First-principles data

Within rev-vdW-DF2, the band of the in-plane vibration of H bonded to three Ir (the lower in wavenumber of 2 such; one mode per cell) at the reacting site before the step OMe* + H* → MeOH (earlier: MeOH dissociates at a bond to H) on clean Ir(111) (in-plane cell area of 1.0 nm²) (remark: such values missed their lab check in r2SCAN+rVV10) is found to have a ν̃_harm of 585 cm-1.

the gas-phase protolysis Ir(acac)(CO)2 + CH3CH(CH3)OH → Ir(CH3CH(CH3)O)(CO)2 + Hacac (Hacac: acetylacetone (enol), acac: acetylacetonate) was studied in PW6B95-D3(BJ)//ωB97X-D3(BJ) (remark: the same calculation in ωB97M-V missed its lab check on transition metals' reaction enthalpies), where its molar reaction enthalpy ΔrH at T = 298 K equals 135.8 kJ mol⁻¹.

Within r²SCAN+rVV10//rev-vdW-DF2, C₆H₆-precovered Mo(321) (1.2 C₆H₆ per nm²) with adsorbed HCOOH (in-plane cell area 1.67 nm²) (remark: the same calculation in rev-vdW-DF2 missed its lab check on clean surfaces) is found to have an energy of adsorption (negative = exothermic) of -2.10 eV.

An O atom (bonded to 3 Ga at 1.88 to 1.92 Å) in amorphous In-Ga-O with In:Ga = 1:5 (quenched sample no. 6, free of defects) was studied in LAK on r²SCAN geometries (remark: such values missed their lab check; a learned potential made the glass), where its NQCC C_Q for ¹⁷O equals 6.13 MHz.

An ordered monolayer of the alcohol C10H5F17O (R-OH → RO* + ½ H2, R = 1H,1H,2H,2H-perfluorodecyl) on clean Cu(111) (grafting density 2.6 molecules/nm², 1 per simulation cell) was studied in BEEF-vdW on rev-vdW-DF2 geometries (remark: not checked against measurements), where its reaction energy per molecule relative to the uncoated surface and gas-phase molecules (negative = favorable) equals -0.68 eV and its work function of the bare surface equals 4.99 eV.

Within ωB97X-D3(BJ), the protonolysis reaction SiCl(CH₃)(OCH₃)₂(g) + CH₃OH(g) → SiCl(OCH₃)₃(g) + CH₄(g) is found to have a first reactant's reacting Si–C bond length of 1.84 Å, a Mayer bond order (MBO) of the reactive Si–C bond in the first reactant of 1.18, a Hirshfeld charge q_Si in reactant 1 of 0.47 e, a reacting H-O bond distance in reactant 2 of 0.96 Å and a Mayer bond index for the H-O bond that reacts in the second reactant of 0.98.

Within rev-vdW-DF2, an ordered monolayer of the silanetriol C4H12O3Si (O-H* + R-Si(OH)3 → O-Si(OH)2R* + H2O, R = butyl) on hydroxylated monoclinic ZrO₂(-111) with 4.5 bridging OH per nm² (grafting density 2.25 molecules/nm², 1 per simulation cell) (remark: not checked against measurements; the silanes aren't cross-linked; protons moved, so the layer isn't quite the equation's product; includes a rearrangement of the surface) is found to have a reaction energy per molecule relative to the uncoated surface and gas-phase molecules (negative = favorable) of -1.75 eV and a SAM formation energy per area vs the unfunctionalized surface and gas-phase precursor (favorable when negative) of -3.9 eV/nm².

Mg_S in free-standing monolayer 2H-MoS₂ was studied in HSE06 hybrid DFT (remark: a lower bound, as the guest's own compounds aren't counted; not checked against measurements), where its E_f(q = 0), Mo-rich, μ_Mg = μ(hcp Mg) equals 1.18 eV and its E_f(q = 0), S-rich, μ_Mg = μ(hcp Mg) equals 2.64 eV.

Within TASK on r²SCAN geometries, InSb (F-43m) with Bi on 6.25% of the Sb sites (9.0×10²⁰ cm⁻³) (periodic array of neutral dopants, at the undoped r2SCAN+rVV10 lattice, no spin-orbit coupling) (remark: not checked against measurements) is found to have a root-mean-square matrix element for electron scattering by dopants, multiplied by the cell volume, at wavevector transfer 0.96 Å⁻¹ and 0.72 eV from the band edge of 33 eV Å³.

an unsupported 6-cation-layer Hf₀.₅Zr₀.₅O₂ (001) slab cleaved from the monoclinic P21/c phase (Hf and Zr in alternate planes, 2×1 cell, bare, doped with 2 Dy for Hf and 1 O vacancy per 53 Å² cell, dopants in the outermost cation layer at the face with the lower vacuum level before doping) was studied in r²SCAN+rVV10 (remark: this method missed its lab check), where its Dy dopant segregation energy referenced to the mid-film position, negative for favorable segregation equals -0.751 eV per Dy.

Within LAK on r²SCAN geometries, an O atom (bonded to 3 In at 2.07 to 2.13 Å) in amorphous In-Ga-Zn oxide (In:Ga:Zn = 4:1:1) (defect-free, quenched sample 6) (remark: such values missed their lab check; a learned potential made the glass) is found to have a NQCC C_Q for ¹⁷O of 4.54 MHz.

The reaction Si-H + H2 → Si-H + H2 of one molecule with one Si-H bond in Si₅₂N₅₆H₁₆ supercell representing Si-rich amorphous SiN:H with 13 at% H (for the bond that gave the lowest TS in the search) was studied in r²SCAN+rVV10 (remark: barely checked against measurements; the glass is a bond-switching model; probably about 0.2 eV too low, to judge by coupled cluster on molecules), where its Ea (from the molecule's lowest state next to the bond) equals 1.90 eV.

Within GGA-PBEsol, the band of the Hf-O stretch of OH bonded to two Hf (one mode per cell) at the reacting site after the step O-MoF5* + H2O → O-MoF4(OH)* + HF (earlier: MoF6 binds at O-H and loses F as HF) on HfO₂(-111) (monoclinic, hydroxylated, terminal OH 2.3/nm², bridging OH 2.3/nm²) (in-plane cell area of 1.3 nm²) (remark: such values missed their lab check in r2SCAN+rVV10; other bonds also changed, which the equation doesn't show; the product may have lower forms; less sure, as it couples to atoms that were held) is found to have a ν̃_harm of 490 cm-1.

gaseous SnCl3(StBu) (name: (tert-butanethiolato)trichlorotin) was studied in binary-encounter-Bethe (BEB) theory on G0W0 levels//ωB97X-D3(BJ) (remark: not checked against measurements), where its σ_ion (total, electron impact, 70 eV) equals 28.7 Å², its σ_ion (total, electron impact, 100 eV) equals 27.3 Å², its σ_ion (total, electron impact, 200 eV) equals 21.0 Å², its σ_ion (total, electron impact, 500 eV) equals 12.0 Å² and its σ_ion (total, electron impact, 1000 eV) equals 7.16 Å².

A Co_Al center in sapphire (Al₂O₃) (N↑ − N↓ equivalent to 2 μB at q = 0 and 3 μB at q = -1, higher-lying local minimum at q = 0) was studied in HISS (remark: a lower electronic state was found), where its generalised configuration coordinate offset ΔQ between the 0 and -1 charge states equals 1.67 amu^½ Å and its maximum atomic displacement between charge states 0 and -1 equals 0.16 Å.

Within DD-PBE0 on HSE06 geometries, the P_Si-Fᵢ complex in 4H-CSi (4H polytype, charge +1, spin 1/2, on the quasi-cubic site of Si, about C1 symmetry, nucleus: Si with 4 C at 1.87 to 1.89 Å, 4.39 Å from the atom with the most spin) (remark: this charge is never the stable one; the isotropic part lacks core polarization) is found to have an isotropic HFCC of ²⁹Si of -15.9 MHz and an axial component b of the ²⁹Si hyperfine tensor (A∥ = a + 2b) of -2.85 MHz.

Within LAK on r²SCAN geometries, an O atom (bonded to 3 In and 1 Zn; 3.69 Å from the defect) at interstitial H (charge -1; as a hydroxyl; nearest metals Zn at 2.5 Å, In at 2.6 Å, In at 2.8 Å, Zn at 2.8 Å and In at 3.5 Å) in amorphous In-Zn-O with In:Zn = 1:1 (remark: such values missed their lab check; a learned potential made the glass; it may ionize in a larger cell; metals trap two of the electrons, and in HSE06 such forms are almost never as stable as charge +1; includes a lasting rearrangement of the glass) is found to have a NQCC C_Q for ¹⁷O of 2.70 MHz.

Within r²SCAN+rVV10, the reaction SiCl4 → SiCl3* + Cl* (dissociative adsorption) on clean W(110) (A = 1.13 nm² per surface cell) (remark: other bonds change too) is found to have a zero-point energy correction to the reaction energy from the separated reactants to the product of -0.01 eV.

The Cl_O-Fe_Ga complex in β-Ga₂O₃ in C2/m, #12 (charge +1, spin 5/2, on the O site with 3 Ga at a mean 1.91 Å and the Ga site with 6 O at a mean 2.00 Å, about C1 symmetry, nucleus: O with 3 Ga at 1.88 to 2.04 Å and 1 Fe at 2.13 Å, 2.13 Å from the atom with the most spin) was studied in PBEsol on HSE06 geometries, where its ¹⁷O isotropic hyperfine coupling constant equals -9.96 MHz, its axial component of the ¹⁷O hyperfine tensor, (A∥ − A_iso)/2 equals -2.51 MHz, its nuclear quadrupole coupling constant of ¹⁷O equals -2.11 MHz and its atomic spin population (Voronoi partitioning) equals 0.090 electrons.

Within r2SCAN meta-GGA, the Hf_Al-Zr_Al complex in w-AlN (lowest formation energy configuration for each q) (remark: not checked against measurements) is found to have a lowest eigenvalue of the elastic dipole tensor in charge state 0 (positive for lattice expansion) of 12.4 eV, an intermediate eigenvalue of the elastic dipole tensor in charge state 0 (positive for lattice expansion) of 29.3 eV and an elastic dipole tensor, max. principal value (q = 0, > 0 for expansion) of 30.4 eV.

An O atom (neighbours Ga at 1.85 Å (which has 4 O), Ga at 1.89 Å (3 O), Ga at 1.97 Å (5 O); 2.77 Å from the defect) at an O vacancy holding one H (charge 0; as H on metal; the missing O was bonded to 3 Ga; nearest metals Ga at 1.6 Å, Ga at 2.0 Å, Ga at 2.1 Å, Zn at 3.2 Å and Zn at 3.3 Å) in amorphous Ga-Zn-O with Ga:Zn = 1:1 was studied in LAK on r²SCAN geometries (remark: a learned potential made the glass; it may ionize in a larger cell; this form is never the stable one in HSE06), where its s-orbital spin population in the atom's PAW sphere equals 0.008 electrons and its p-orbital spin population in the atom's PAW sphere equals 0.071 electrons.

Within HSE06 on r²SCAN+rVV10 geometries, tetragonal (P42/nmc) ZrO2 with Sr on 3.12% of the cation sites and W on 3.12% of the cation sites (stress-free, one quasi-random Zr30SrWO64 cell) (remark: not checked against measurements) is found to have a calculated VBM–CBM gap (counting any defect levels) of 4.39 eV.

Within r2SCAN meta-GGA, F-43m InAs containing 5.6×10²⁰ cm⁻³ of Sn_As defects (3.12% of As sites) (non-SOC calculation, ordered array of charge-neutral dopants, undoped r2SCAN+rVV10 cell parameters) (remark: not checked against measurements; the mass is rough, as the band is strongly mixed) is found to have a band velocity at the Fermi surface normalized to the undoped band's (corrected for the dopant array's band folding) of 1.01.

One HF molecule in amorphous GeS₂ network (at one cell's lowest site, centred 3.04 Å from the nearest atom of the undisturbed glass, closest contacts H to S 2.14 Å and H to Ge 3.05 Å) was studied in PBE0-D3(BJ) on r²SCAN+rVV10 geometries (remark: not checked against measurements; a learned potential made the glass), where its ΔE_sol (free gas → dissolved state, negative if exothermic) equals -0.41 eV.

Within HISS, P on the Si site near the interface of SiO₂ on Si₃N₄ (0.9 Å from interface 2 in a-SiO₂, coordinated by 1 N and 3 O) (remark: one site in one model; a metastable level in HSE06; the same calculation in HSE06 missed its lab check) is found to have a (+1/0) charge transition level above the VBM of amorphous Si₃N₄ of 3.21 eV and a (0/-1) charge transition level above the VBM of amorphous Si₃N₄ of 2.85 eV.

Within r²SCAN with HSE06 band edges + a polaron self-interaction correction, Hf on Mg's site in MgZn7Se8 in F-43m (an ordered alloy) is found to have a zero-phonon line energy E_ZPL for capture of a hole by the defect with charge +1 of 1.78 eV, a reorganization energy for hole capture by the q = +1 defect of 0.25 eV, a mean phonon energy ħω for hole capture at q = +1 of 25 meV, a lower limit on the Huang–Rhys factor for hole capture by a center of charge +1 of 9.7, a classical activation energy for non-radiative capture of a hole by the defect with charge +1 of 2.37 eV and an emission linewidth at room temperature for hole capture by the +1 charge state of 0.28 eV.

A C atom (bonded to H and 2 C; one of 4 alike) of intact adsorbed benzotriazole on clean C54-TiSi₂(001) (coverage 0.64 × 10¹⁴ cm⁻²) was studied in RPBE ΔSCF on r²SCAN+rVV10 geometries (remark: not checked against measurements; the thin slab distorts; the surface is metastable, as it has a lower form), where its core-level C 1s binding-energy shift (relative to C bonded to H and 2 C in gaseous benzotriazole, a mean over 4 such atoms, after adding the adsorbate-free surface's work function) equals -2.08 eV.

the gas-phase reaction Ru(cyclo[CHCHCHCHN])(EtCp) + Si(CH3)(OSiH3)3 → Ru(cyclo[CHCHCHCHN])(CH3) + Si(OSiH3)3(cyclo[C(CH2CH3)CHCHCHCH]) (second reactant: a molecular model of a methyl; surface modeled: a low-k organosilicate) was studied in r²SCAN-D4//ωB97X-D3(BJ) (remark: not checked against measurements), where its H(TS) − ΣH(isolated starting reactants) at 298 K for step 1 of 2 on the singlet path equals 232.4 kJ mol⁻¹.

Within rev-vdW-DF2, the band of the C-C stretch of CH bonded to two C and Ru (mixed with the bend of CH bonded to two C and Ru; the highest in wavenumber of 4 such; 2 modes per cell) at the reacting site after the step RuCp2 → Ru(C5H5)* + C5H5* on (2×2)-O/Ru(0001), 0.25 ML in hcp hollow sites (in-plane cell area of 1.0 nm²) (remark: not checked against measurements; another conformer than in r2SCAN+rVV10; the product may have lower forms) is found to have a surface-normal component of the infrared intensity per cell of 0.2 km/mol.

Within HSE06 hybrid DFT, a Mn_Hf center in hafnium zirconium oxide (HfZrO₄) in Pc, #7 (polar orthorhombic phase, Hf and Zr in alternate (001) planes, charge +1, spin 2, about C1 symmetry, nucleus: Mn with 6 O at 1.87 to 1.99 Å, part of the defect and with the most spin) (remark: a state with opposed spins is lower; the ground state is unsure) is found to have an atomic spin population (Voronoi partitioning) of 2.982 electrons, a s-orbital spin population in the atom's PAW sphere of 0.015 electrons, a p-orbital spin population in the atom's PAW sphere of 0.028 electrons and a Nd↑ − Nd↓ in the atom's PAW sphere of 2.935 electrons.

A Si atom (in Cl3Si; bonded to 3 Cl, and to Pt of the surface) of reacted Si2Cl6 (split into Cl3Si (on Pt), Cl2Si (on Pt) and Cl (on Pt)) on clean Pt(111) (coverage 0.94 × 10¹⁴ cm⁻²) was studied in PBEsol ΔSCF on r²SCAN+rVV10 geometries (remark: not checked against measurements; other products may be lower), where its vacuum-referenced Si 2p3/2 binding-energy shift (work function of the adsorbate-free surface added) vs. gas-phase Si₂Cl₆ (Si bonded to 3 Cl and Si) equals -1.83 eV.

The reaction (O)2Al(OiPr)* + H2O → (O)2Al(OH)* + iPrOH (co-reactant's ligand exchange; following O-H* + AlMe2(OiPr) → O-AlMe(OiPr)* + CH4 and then O-H* + O-AlMe(OiPr)* → (O)2Al(OiPr)* + CH4; the grafted Al is bonded to two O, one OH and one Si of the surface) on amorphous SiO2 with 4.1 OH per nm² (1.45 nm² cell) was studied in HSE06-D3(BJ)//r²SCAN+rVV10 (remark: one patch of a glass that a learned potential made), where its calculated HOMO–LUMO gap of the thin slab before reaction (including surface states) equals 6.74 eV, its vacuum-referenced highest occupied level of the unreacted slab equals -8.02 eV, its vacuum-aligned lowest empty level of the slab before the surface reaction equals -1.27 eV, its calculated band gap of the thin slab at the transition state (surface states included) equals 6.72 eV, its calculated thin-slab band gap including surface states after the reaction and removal of any gaseous product equals 7.36 eV and its energy of the slab's highest occupied state with respect to vacuum after reaction and desorption of any gaseous byproduct equals -9.15 eV.